First-principles data

Q: What does r2SCAN+rVV10 give for a (112̄0)-oriented surface of NiBaGe₂ (R3̄m) (film thickness 6.1 Å)?
A: The calculated band gap is 0.00 eV.

Task: estimate the HSE06 result for Zn₂Hg₂MgSe₅ (I4̄m2).
Answer: calculated band gap 1.33 eV

Q: What does r2SCAN give for a (110)-oriented surface of SnTe₂ (Pa3̄) (film thickness 5.3 Å)?
A: The calculated band gap is 1.08 eV.

Task: estimate the HSE06 result for a (101̄0)-oriented surface of PdMnS₂ (R3̄m) (film thickness 5.4 Å).
Answer: calculated band gap 0.00 eV

Task: estimate the HSE12s result for a (101)-oriented surface of Al₅Pd₄Co (P4/mmm) (film thickness 5.8 Å).
Answer: calculated band gap 0.00 eV

Task: estimate the HSEsol+SOC result for the (100) surface of stannite Cu2HgGeTe4 (I-42m) (12.3 Å film).
Answer: calculated band gap 0.32 eV

Q: What does HSE06+D3(BJ) give for a two-dimensional (2D) nanosheet of Nb₂TiSnS₈ (Cm) (1 monolayer)?
A: The calculated band gap is 0.00 eV.

Task: estimate the LDA result for a (101)-oriented surface of In₂BaTe₄ (P4/nbm) (film thickness 8.1 Å).
Answer: calculated band gap 1.09 eV

Task: estimate the HSE06 result for HgCdGeTe₄ (C2).
Answer: calculated band gap 1.57 eV

Task: estimate the PBEsol result for the (010) surface of Au4ZnGe (Fddd) (4.5 Å film).
Answer: calculated band gap 0.00 eV

Q: What does r2SCAN+D3(BJ) give for LiNaSeO₄ (I4̄)?
A: The calculated band gap is 4.91 eV.

Task: estimate the HSE06 result for a (112̄0)-oriented slab of Sn₄CuCo (≈9-Å-thick layer, film plane {110} in the underlying cubic frame, outermost Sn exchanged for In).
Answer: calculated band gap 0.00 eV

Task: estimate the PBEsol result for a (010)-oriented surface of TiSiGe (Fdd2) (film thickness 6.5 Å).
Answer: calculated band gap 0.00 eV

Task: estimate the HSE06 result for a (101̄0)-oriented surface of Zn₃SeTe₂ (P6₃mc) (film thickness 10.9 Å).
Answer: calculated band gap 2.24 eV

Task: estimate the HSE06 result for a (110)-oriented surface of MoTi₃Si₄ (Cmc2₁) (film thickness 11.7 Å).
Answer: calculated band gap 0.00 eV

Task: estimate the PBEsol result for the (100) surface of Zr2TiSi2 (P4/mbm) (3.4 Å film).
Answer: calculated band gap 0.00 eV